formula & symmetry & system & functional & remark & result \\
\hline
nickel monosilicide & Pnma & random distribution of Si on the Ni sublattice, concentration 24% on the nickel sublattice, 12.0 per 100 sites overall & r²SCAN on PBEsol geometries & many defects may have changed form on relaxing; a cell changed shape, which a film might not allow & approximate Ni share of the projected DOS at the Fermi level 70 %; approximate Si share of the projected DOS at the Fermi level 30 % \\
ScAl as a non-crystalline solid & - & melt-and-quench method & r²SCAN on PBEsol geometries & not fully relaxed; a learned potential made the glass & approximate Sc share of the PDOS at E$_{F}$ 91 %; approximate Al share of the PDOS at E$_{F}$ 9 % \\
Al5W & P6322 & antisite disorder, long-range order parameter 0.74, where 1 is ordered and 0 random & r²SCAN on PBEsol geometries & - & approximate Al share of the projected DOS at the Fermi level 28 %; approximate W share of the projected DOS at the Fermi level 72 % \\
IrSi & Pnma & randomly placed Ir vacancies, 3.0 per 100 lattice sites, or 6% of the Ir sites & r²SCAN on PBEsol geometries & - & approximate Si share of the projected DOS at the Fermi level 10 %; approximate Ir share of the projected DOS at the Fermi level 90 % \\
nickel monoaluminide & Pm-3m & O atoms dispersed at random in the lattice interstices, 6.1 for every 100 atomic sites of the perfect crystal & r²SCAN on PBEsol geometries & not fully relaxed & approximate Ni share of the projected DOS at the Fermi level 90 %; approximate Al share of the projected DOS at the Fermi level 8 %; approximate O share of the projected DOS at the Fermi level 3 % \\
copper & Fm-3m & O atoms dispersed at random in the lattice interstices, 2.9 for every 100 atomic sites of the perfect crystal & r²SCAN on PBEsol geometries & - & approximate Cu share of the projected DOS at the Fermi level 98 %; approximate O share of the projected DOS at the Fermi level 2 % \\
tungsten disilicide & I4/mmm & random distribution of C on the Si sublattice, concentration 9% on the silicon sublattice, 5.8 per 100 sites overall & r²SCAN on PBEsol geometries & many defects may have changed form on relaxing; some light atoms bonded to each other & approximate W share of the projected DOS at the Fermi level 81 %; approximate Si share of the projected DOS at the Fermi level 15 %; approximate C share of the projected DOS at the Fermi level 4 % \\
Ta$_{36}$Al$_{54}$N$_{10}$ as a non-crystalline solid & - & melt-and-quench method & r²SCAN on PBEsol geometries & a learned potential made the glass & approximate Ta share of the PDOS at E$_{F}$ 86 %; approximate Al share of the PDOS at E$_{F}$ 11 %; approximate N share of the PDOS at E$_{F}$ 3 % \\
tantalum monocarbide & Fm-3m & random distribution of N on the C sublattice, concentration 12% on the carbon sublattice, 5.8 per 100 sites overall & r²SCAN on PBEsol geometries & - & approximate Ta share of the projected DOS at the Fermi level 86 %; approximate C share of the projected DOS at the Fermi level 12 %; approximate N share of the projected DOS at the Fermi level 2 % \\
AlIr & Pm-3m & random distribution of Ir on the Al sublattice, concentration 12% on the aluminum sublattice, 6.1 per 100 sites overall & r²SCAN on PBEsol geometries & a cell changed shape, which a film might not allow & approximate Ir share of the projected DOS at the Fermi level 99 %; approximate Al share of the projected DOS at the Fermi level 1 % \\
zirconium monosilicide & Cmcm & vacancies created by randomly removing Zr atoms, concentration 12% on the zirconium sublattice, 6.2 per 100 sites overall & r²SCAN on PBEsol geometries & - & approximate Zr share of the projected DOS at the Fermi level 88 %; approximate Si share of the projected DOS at the Fermi level 12 % \\
TaN & Fm-3m & randomly placed Cl atoms on N sites, 2.9 per 100 lattice sites, or 6% of the N sites & r²SCAN on PBEsol geometries & the perfect host distorts too & approximate Ta share of the projected DOS at the Fermi level 88 %; approximate N share of the projected DOS at the Fermi level 11 %; approximate Cl share of the projected DOS at the Fermi level 0.0 % \\
zirconium trialuminide & I4/mmm & vacancies created by randomly removing Zr atoms, Strukturbericht D023, 12.0 defects/100 lattice sites = 48% of Zr sites & r²SCAN on PBEsol geometries & a cell changed shape, which a film might not allow & approximate Zr share of the projected DOS at the Fermi level 52 %; approximate Al share of the projected DOS at the Fermi level 48 % \\
molybdenum & Im-3m & N atoms dispersed at random in the lattice interstices, 6.0 for every 100 atomic sites of the perfect crystal & r²SCAN on PBEsol geometries & - & approximate Mo share of the projected DOS at the Fermi level 99 %; approximate N share of the projected DOS at the Fermi level 1 % \\
dinickel silicide & Pnma & random distribution of Ni on the Si sublattice, concentration 36% on the silicon sublattice, 12.0 per 100 sites overall & r²SCAN on PBEsol geometries & a cell changed shape, which a film might not allow & approximate Si share of the projected DOS at the Fermi level 2 %; approximate Ni share of the projected DOS at the Fermi level 98 % \\
zirconium disilicide & Cmcm & random distribution of Si on the Zr sublattice, concentration 9% on the zirconium sublattice, 2.9 per 100 sites overall & r²SCAN on PBEsol geometries & many defects may have changed form on relaxing & approximate Zr share of the projected DOS at the Fermi level 63 %; approximate Si share of the projected DOS at the Fermi level 37 % \\
Mo2N & I41/amd & randomly placed Al atoms on Mo sites, 6.2 per 100 lattice sites, or 9% of the Mo sites & r²SCAN on PBEsol geometries & the perfect host distorts too; even the perfect host changes shape in PBEsol, so it may not keep this structure & approximate Mo share of the projected DOS at the Fermi level 94 %; approximate N share of the projected DOS at the Fermi level 6 %; approximate Al share of the projected DOS at the Fermi level 0.0 % \\
cobalt monosilicide & P2$_{1}$3 & random distribution of P on the Si sublattice, concentration 6% on the silicon sublattice, 3.1 per 100 sites overall & r²SCAN on PBEsol geometries & - & approximate Co share of the projected DOS at the Fermi level 94 %; approximate Si share of the projected DOS at the Fermi level 5 %; approximate P share of the projected DOS at the Fermi level 1 % \\
amorphous Ir20Si80 & - & melt-quenched & r²SCAN on PBEsol geometries & not fully relaxed; a learned potential made the glass & approximate Ir share of the PDOS at E$_{F}$ 47 %; approximate Si share of the PDOS at E$_{F}$ 53 % \\
Mo$_{80}$C$_{20}$ as a non-crystalline solid & - & melt-and-quench method & r²SCAN on PBEsol geometries & a learned potential made the glass & approximate Mo share of the PDOS at E$_{F}$ 98 %; approximate C share of the PDOS at E$_{F}$ 2 % \\
scandium trialuminide & Pm-3m & random distribution of Sc on the Al sublattice, concentration 8% on the aluminum sublattice, 5.8 per 100 sites overall & r²SCAN on PBEsol geometries & - & approximate Sc share of the projected DOS at the Fermi level 81 %; approximate Al share of the projected DOS at the Fermi level 19 % \\
titanium mononitride & Fm-3m & random distribution of C on the N sublattice, concentration 24% on the nitrogen sublattice, 12.0 per 100 sites overall & r²SCAN on PBEsol geometries & - & approximate Ti share of the projected DOS at the Fermi level 89 %; approximate N share of the projected DOS at the Fermi level 9 %; approximate C share of the projected DOS at the Fermi level 2 % \\
niobium trialuminide & I4/mmm & random distribution of Nb on the Al sublattice, D0₂₂-type, defect concentration 8% on the aluminum sublattice, 6.2 per 100 sites overall & r²SCAN on PBEsol geometries & - & approximate Al share of the projected DOS at the Fermi level 10 %; approximate Nb share of the projected DOS at the Fermi level 90 % \\
titanium aluminide & P4/mmm & random distribution of Al on the Ti sublattice, concentration 24% on the titanium sublattice, 11.8 per 100 sites overall & r²SCAN on PBEsol geometries & - & approximate Ti share of the projected DOS at the Fermi level 94 %; approximate Al share of the projected DOS at the Fermi level 6 % \\
molybdenum disilicide & I4/mmm & O atoms dispersed at random in the lattice interstices, 5.8 for every 100 atomic sites of the perfect crystal & r²SCAN on PBEsol geometries & - & approximate Mo share of the projected DOS at the Fermi level 80 %; approximate Si share of the projected DOS at the Fermi level 18 %; approximate O share of the projected DOS at the Fermi level 2 % \\
ruthenium monosilicide & Pm-3m & O atoms dispersed at random in the lattice interstices, 2.8 for every 100 atomic sites of the perfect crystal & r²SCAN on PBEsol geometries & - & approximate Si share of the projected DOS at the Fermi level 18 %; approximate Ru share of the projected DOS at the Fermi level 81 %; approximate O share of the projected DOS at the Fermi level 1 % \\
nickel disilicide & Fm-3m & C atoms dispersed at random in the lattice interstices, 5.8 for every 100 atomic sites of the perfect crystal & r²SCAN on PBEsol geometries & many defects may have changed form on relaxing; not fully relaxed & approximate Ni share of the projected DOS at the Fermi level 65 %; approximate Si share of the projected DOS at the Fermi level 32 %; approximate C share of the projected DOS at the Fermi level 3 % \\
W & Im-3m & randomly placed interstitial O atoms, 3.0 per 100 lattice sites & r²SCAN on PBEsol geometries & - & approximate W share of the projected DOS at the Fermi level 99 %; approximate O share of the projected DOS at the Fermi level 1 % \\
iridium & Fm-3m & N atoms dispersed at random in the lattice interstices, 5.8 for every 100 atomic sites of the perfect crystal & r²SCAN on PBEsol geometries & - & approximate Ir share of the projected DOS at the Fermi level 99 %; approximate N share of the projected DOS at the Fermi level 1 % \\
Rh$_{65}$Al$_{35}$ as a non-crystalline solid & - & melt-and-quench method & r²SCAN on PBEsol geometries & a learned potential made the glass & approximate Rh share of the PDOS at E$_{F}$ 99 %; approximate Al share of the PDOS at E$_{F}$ 1 % \\
Al$_{3}$Ru$_{2}$ & I4/mmm & O atoms dispersed at random in the lattice interstices, 6.0 for every 100 atomic sites of the perfect crystal & r²SCAN on PBEsol geometries & a cell changed shape, which a film might not allow & approximate Al share of the projected DOS at the Fermi level 6 %; approximate Ru share of the projected DOS at the Fermi level 92 %; approximate O share of the projected DOS at the Fermi level 2 % \\
trimolybdenum silicide & Pm-3n & random distribution of Si on the Mo sublattice, concentration 8% on the molybdenum sublattice, 6.2 per 100 sites overall & r²SCAN on PBEsol geometries & - & approximate Si share of the projected DOS at the Fermi level 4 %; approximate Mo share of the projected DOS at the Fermi level 96 % \\